r²SCAN gives Ta$_2$CrMn$_3$ (R$\bar{3}$m, #166) a nearest-neighbour Cr–Mn distance of 2.42 Å and a nearest-neighbour Ta–Mn distance of 2.81 Å. r²SCAN gives YbYAgS$_3$ (C2/m, #12) a nearest-neighbour Ag–S distance of 2.46 Å, a nearest-neighbour Y–S distance of 2.73 Å and a nearest-neighbour Yb–S distance of 2.91 Å. r2SCAN+rVV10 gives La$_8$Ge$_3$PTe$_4$ (R$\bar{3}$m, #166) a nearest-neighbour La–P distance of 3.05 Å, a nearest-neighbour La–Ge distance of 3.06 Å and a nearest-neighbour La–Te distance of 3.29 Å. r²SCAN predicts that MgMnCo (P4mm, #99) has a nearest-neighbour Mn–Co distance of 2.46 Å, a nearest-neighbour Mg–Co distance of 2.62 Å and a nearest-neighbour Mg–Mn distance of 2.82 Å. r2SCAN+rVV10 gives Rb$_5$AuPoO$_2$ (P4/mmm, #123) a nearest-neighbour Au–O distance of 2.00 Å, a nearest-neighbour Rb–O distance of 2.74 Å and a nearest-neighbour Rb–Po distance of 3.81 Å. r2SCAN+rVV10 gives Sb$_2$Se (C2/m, #12) a nearest-neighbour Sb–Se distance of 2.85 Å. r²SCAN gives Cr$_3$RhP$_4$ (Pm, #6) a nearest-neighbour Cr–P distance of 2.33 Å and a nearest-neighbour Rh–P distance of 2.41 Å. r²SCAN predicts that Rh$_2$CdIn (Fm$\bar{3}$m, #225) has a nearest-neighbour Rh–Cd distance of 2.77 Å and a nearest-neighbour Rh–In distance of 2.77 Å. r2SCAN+rVV10 gives CaAuScTe$_3$ (P2$_1$/m, #11) a nearest-neighbour Au–Te distance of 2.73 Å, a nearest-neighbour Sc–Te distance of 2.91 Å and a nearest-neighbour Ca–Te distance of 3.20 Å. r²SCAN gives YRhZn$_3$ (P2$_1$/m, #11) a nearest-neighbour Rh–Zn distance of 2.48 Å, a minimum Zn–Zn interatomic distance of 2.56 Å and a nearest-neighbour Y–Rh distance of 2.88 Å. r2SCAN+rVV10 predicts that FeIn$_2$Te$_3$Se (P1, #1) has a nearest-neighbour Fe–Se distance of 2.45 Å, a nearest-neighbour Fe–Te distance of 2.63 Å and a nearest-neighbour In–Se distance of 2.63 Å. r2SCAN+U predicts that MgNi2IrO6 (R3) has a nearest-neighbour Ir–O distance of 1.92 Å, a nearest-neighbour Ni–O distance of 2.00 Å and a nearest-neighbour Mg–O distance of 2.01 Å. r²SCAN gives Ti$_2$NbIr (Ama2, #40) a nearest-neighbour Ti–Nb distance of 2.51 Å, a minimum Ti–Ti interatomic distance of 2.55 Å and a nearest-neighbour Nb–Ir distance of 2.79 Å. r2SCAN+rVV10 predicts that C14H12O4 (P-1) has a nearest-neighbour H–O distance of 0.98 Å, a nearest-neighbour C–H distance of 1.08 Å, a nearest-neighbour C–O distance of 1.23 Å and a minimum C–C interatomic distance of 1.38 Å. r2SCAN+U gives Ba$_2$Cu$_2$FeF$_{12}$ (P$\bar{1}$, #2) a nearest-neighbour Cu–F distance of 1.86 Å, a nearest-neighbour Fe–F distance of 1.90 Å and a nearest-neighbour Ba–F distance of 2.70 Å. r2SCAN+rVV10 predicts that C$_{22}$H$_{36}$N$_6$NiO$_2$S$_4$ (P$\bar{1}$, #2) has a nearest-neighbour N–H distance of 1.06 Å, a nearest-neighbour H–C distance of 1.09 Å, a nearest-neighbour C–O distance of 1.24 Å, a nearest-neighbour N–C distance of 1.32 Å, a nearest-neighbour C–S distance of 1.70 Å and a nearest-neighbour Ni–S distance of 2.15 Å.